{"compound": "TaNbC2", "space_group": "P-6", "system": "on the lattice of TaNbN2", "method": "DFT (PBEsol)", "density of states within about 0.4 eV of the Fermi level [states/eV per atom]": 0.571}
{"compound": "FeSb", "space_group": "P6_3/mmc", "system": "opposite spins on successive (10-10) layers", "method": "WC", "density of states within about 0.4 eV of the Fermi level [states/eV per atom]": 0.839, "largest spin moment on one atom [μB]": 1.447}
{"compound": "Au2In6Sn", "space_group": "P-3m1", "system": "P3m1 order with 33% unlike pairs", "method": "DFT (LDA)", "remark": "doubtful", "density of states within about 0.4 eV of the Fermi level [states/eV per atom]": 0.356}
{"compound": "MoTa2VO8", "space_group": "Cm", "system": "+1% biaxial strain in the (001) plane, other dimensions held", "method": "revPBE", "density of states within about 0.4 eV of the Fermi level [states/eV per atom]": 0.300, "spin polarisation near the Fermi level [%]": -4.05, "largest spin moment on one atom [μB]": 2.043}